First-principles data

An H atom (of a hydroxyl; nearest O at 0.967 and 2.26 Å; its O has In at 2.18 Å (which has 6 O), In at 2.19 Å (6 O)) at an O vacancy holding two H (charge +2; as one H on metal and a hydroxyl; the missing O was bonded to 2 In and 2 Zn; nearest metals Zn at 1.9 Å, In at 2.4 Å, Zn at 2.7 Å, In at 2.7 Å and Zn at 3.1 Å) in amorphous In-Zn oxide (In:Zn = 1:2) was studied in r2SCAN meta-GGA (remark: such values missed their lab check, which had only other elements; a learned potential made the glass), where its quadrupole coupling C_Q of ²H equals 0.296 MHz and its field-gradient asymmetry η equals 0.06.
Co_Al at the Σ5 (310)[001] STGB of CsCl-type IrAl (one segregated atom for every 0.85 nm² of boundary) was studied in DFT (PBEsol) (remark: not checked against measurements), where its Rice-Wang change in the work of separation per solute atom (negative if embrittling) (solute at its most stable site on either fracture surface) equals 0.80 eV.